Within LDA, monoclinic Ca3WO6 (space group C2/m) (remark: doubtful) is found to have a mean electron effective mass of 1.08 electron masses.
Within PBEsol, orthorhombic Sc2S2Te (space group Immm) is found to have a mean electron effective mass of 0.51 electron masses.
Within r2SCAN+rVV10, rhombohedral PbSc2S4 (space group R-3m) is found to have a mean electron effective mass of 2.01 electron masses.
Within r2SCAN+D3(BJ), monoclinic ScSbSe3 (space group P2_1/m) is found to have a mean electron effective mass of 0.70 electron masses.
Within LMBJ, monoclinic BaPdO3 (space group C2/m) (remark: doubtful) is found to have a mean electron effective mass of 1.48 electron masses.
LaGaSeS (space group Pm) was studied in r2SCAN, where its mean electron effective mass equals 0.49 electron masses.
Within r2SCAN+rVV10+SOC, monoclinic Rb2TlInBr4 (space group P2/m) is found to have a mean electron effective mass of 0.46 electron masses.
Within PBEsol, tetragonal Pb3HfTi2O9 (space group P4mm) is found to have a mean electron effective mass of 0.80 electron masses.
tetragonal K2Cs2SSe (space group P4mm) was studied in PBEsol, where its mean electron effective mass equals 0.35 electron masses.
tetragonal BeAg2SiS4 (space group I-4) was studied in HSE06, where its mean electron effective mass equals 0.26 electron masses.
Within r2SCAN, trigonal SrPb2Te3 (space group P-3m1) is found to have a mean electron effective mass of 0.20 electron masses.
Within LDA, monoclinic Mg4TaNbN6 (space group C2) is found to have a mean electron effective mass of 0.59 electron masses.